Task: estimate the LAK ΔSCF on r2SCAN geometries result for amorphous indium zinc oxide with an atomic In:Zn ratio of 1:5 (defect-free, quenched sample 5) (remark: such values missed their lab check; a learned potential made the glass).
Answer: change in mean BE(O 1s) − mean BE(In 3d) vs. crystalline In2O3 0.00 eV and change in mean BE(O 1s) − mean BE(Zn 2p) vs. crystalline ZnO -0.43 eV

Task: estimate the LAK ΔSCF on r2SCAN geometries result for a-InGaZnO (In:Ga:Zn = 2:3:1) (defect-free, quenched sample 6) (remark: such values missed their lab check; a learned potential made the glass).
Answer: change in mean BE(O 1s) − mean BE(In 3d) vs. crystalline In2O3 0.24 eV, Δ[EB(O 1s) − EB(Ga 2p)] (mean binding energies, relative to crystalline β-Ga2O3) -0.25 eV and change in mean BE(O 1s) − mean BE(Zn 2p) vs. crystalline ZnO -0.32 eV